Simulation summary

Compound; Symmetry; Method; Remark; Hole mass (harmonic mean over directions) [m_e]
Co2SbAsS2; P21; GGA-PBE; -; 0.535
SnZn3Se3Te; Pm; rVV10; doubtful; 0.766